Computed values

Formula  Space group  System  experiment  Theory  Remark  Result
NiH  Fm-3m  (110) face, film 6.5 angstroms in thickness  -  PBEsol  -  surface energy 2.0 J/m2
ordered AlP0.75As0.25  I-42m  Sn_As defect, biaxial ε∥ = -0.5% on (001), doping level 1/4  -  HSE06  doubtful  net spin moment of the cell 1 μB
TiPtSi2  Pm  neutral Si-on-Pt antisite (next to 6 Si and 4 Ti), 32-atom cell, from the pure elements  -  PBE  doubtful: it includes the strain energy of another functional's geometry  formation energy 2.0 eV
HgSe  -  (110) slab, thickness ≈ 9 Å, Te substituted for the outermost Se  -  r2SCAN  -  electron affinity 4.3 eV
hcp Ru  P63/mmc  neutral H interstitial, 36-atom cell, from the pure elements  -  SevenNet-l3i5 (machine-learned potential)  -  formation energy 1.1 eV
güggenite (Cu2MgO3)  -  (100) face, film 8.0 angstroms in thickness  -  PBEsol  -  electron affinity 4.4 eV
YScTa2O8  P2  W substituting for Ta (site 1 of 2), 1 in 4  -  PBEsol  doubtful  substitution energy 3.7 eV
P  Cmce  -  -  LDA  -  density of states within about 0.4 eV of the Fermi level 0.091 states/eV per atom
HfTiCN  R3m  (11-20) face, film 7.9 angstroms in thickness  -  PBE  -  work function 3.3 eV
Cd3SeTe2  Imm2  (010) face, film 13.5 angstroms in thickness  -  HSE06@PBE  -  ionization potential 5.8 eV
monoclinic HfO2  -  V_O (q = 0) defect (4-fold site), supercell size: 24 atoms, chemical potential limit: Hf-rich  -  r2SCAN+D3(BJ)  doubtful: it includes the strain energy of another functional's geometry  formation energy 1.1 eV
PtPdS2  P2/m  -  -  PBE  -  lowest optical phonon at the zone centre (negative if imaginary) 43.26 cm⁻¹
SnGeO4  P21/c  (010) surface, 9.9 Å film  -  MACE-MPA-0 (machine-learned potential)  -  surface energy 1.1 J/m2
K2CaC2O6  R-3m  Sr substituting for K, 1 in 8  -  revPBE+D3(BJ)  -  net spin moment of the cell 0.998 μB; largest spin moment on one atom 0.050 μB
Pt2Te3  C2/m  Pt_i (q = 0) defect, 30 atoms/cell  -  SCAN  -  density of states within about 0.4 eV of the Fermi level 0.311 states/eV per atom
Ti2Hf2CN  Cmmm  (010) face, film 11.4 angstroms in thickness  -  SevenNet-l3i5 (machine-learned potential)  -  surface energy 1.6 J/m2
BaSr2Ti2SnO9  P3m1  neutral Ti-on-Sr antisite (site 1 of 2), 30-atom cell  -  PBE  doubtful: the moment doesn't fit the electron count, so bands are partly filled on this k-mesh  calculated widest gap near the Fermi level 1.941 eV; calculated gap between filled and empty levels 0.000 eV
ordered InSe0.5S0.5  R3m  -  -  PBE+D3(BJ)  -  lattice constant a 3.960 Å; lattice constant c 24.52 Å
SnHfS3Se  P3m1  V_S (q = 0) defect (site 2 of 3), 24 atoms/cell  -  PBE  doubtful: the moment doesn't fit the electron count, so bands are partly filled on this k-mesh  calculated widest gap near the Fermi level 0.694 eV; calculated gap between filled and empty levels 0.000 eV
hexagonal CuS  -  Cu_S (q = 0) defect (5-fold site), supercell size: 36 atoms, chemical potential limit: Cu-rich  -  PBEsol  -  formation energy 3.1 eV
ε-InSe  -  2D sheet, 1-layer slab  -  PBE+D3(BJ)  -  ionization potential 6.0 eV
ZnCr2O4  Fd-3m  neutral Zn vacancy, 28-atom cell  -  PBE0  not the ground state; doubtful: the step to a band edge, which was taken from another method's bands, may not hold here  calculated gap between filled and empty levels 0.000 eV
theta-Al2O3  C2/m  (100) surface, 17.4 Å film  bulk Al2O3 (θ, C2/m): band gap 7.4 eV  HSE06@PBE  -  calculated band gap 6.2 eV
IrTi3Si4  Pm  V_Si (q = 0) defect (site 2 of 4), 32 atoms/cell  -  r2SCAN  -  density of states within about 0.4 eV of the Fermi level 0.529 states/eV per atom
AgSbBr4  P2/m  sheet, 3 layers  -  SCAN  -  electron affinity 4.7 eV
SeS2  C2  -  -  LDA  -  calculated band gap 1.0 eV
Ba2OI2  Ibam  V_O (q = 0) defect, 30 atoms/cell  -  LDA  -  mean outward shift of the defect site's first shell of neighbours 0.203 Å; largest shift of a host atom 0.256 Å
ordered Hf0.75Ti1.25N  Amm2  -  -  PET-OMat-S (machine-learned potential)  -  shear modulus (Hill average) 117.6 GPa; Young's modulus (Hill average) 292.9 GPa; highest zone-centre vibration of the computed cell 591.8 cm⁻¹
Ge2Sb2Se5  P-3m1  -  -  r2SCAN+rVV10  -  hole mass (harmonic mean over directions) 0.199 m_e
Si2CGe  P-4m2  -  -  GFN1-xTB (tight binding)  -  density of states within about 0.4 eV of the Fermi level 0.040 states/eV per atom
ordered Hf0.25Zr0.25Ti0.5Si2  Cm  -  -  PBE  doubtful: it includes the strain energy of another functional's geometry  energy of mixing from ZrTiSi4 and HfTiSi4 in the Amm2 structure -0.011 meV/atom
Ge5Si  R3  Ga_Si defect (site 2 of 2), on 1 of 4 sublattice sites  -  RPBE  doubtful: it includes the strain energy of another functional's geometry  substitution energy 0.0 eV